According to DFT-PBEsol, the band of the symmetric Hf-C stretch of CH bonded to two C and Hf (mixed with the skeletal bend at Hf bonded to five C and three O; one mode per cell) at the reacting site after the step O-Hf(C5H5)(NMe2)(OH)* + H2O → O-Hf(C5H5)(OH)2* + HNMe2 (earlier: HfCp(NMe2)3 binds at O-H and loses NMe2 as HNMe2, then H2O replaces the grafted group's NMe2 with OH, releasing HNMe2) on OH-terminated α-cristobalite SiO₂(101) with 4.9 single Si-OH groups per nm² (1.6 nm² surface cell) (remark: not checked against measurements; the product may have lower forms; less sure, as it couples to atoms that were held; rough, from few k-points) has an in-plane IR intensity per cell (x + y) of 22 km/mol.

At the ωB97M-V/SMD//B3LYP-D4 level, the HF₂⁻/NH₄⁺-driven aqueous cleavage of the Si-N bond in the SiO_xN_y model cluster Si(OSiH₃)(NH₂)₂-NHSiH₃ (with 3 extra water molecules treated explicitly, 1 mol L⁻¹ preassembled etchant, via an associative pathway) (remark: this method missed its lab check) shows an electronic energy of the reactant complex relative to the isolated reactants of -53.8 kJ/mol, an electronic energy change from the separated reactants to the first transition state (forming the Si-F bond) of -47.9 kJ/mol, an electronic energy of intermediate 1 (adduct) referenced to the infinitely separated reactants of -115.1 kJ/mol, an electronic energy of TS2 (2 H transfers) relative to the separated reactants of -70.0 kJ/mol, an E_elec rel. to isolated reactants (2nd intermediate, adduct) of -95.4 kJ/mol and an electronic energy change from the separated reactants to the third transition state, in which a new Si–F bond is formed of -80.4 kJ/mol.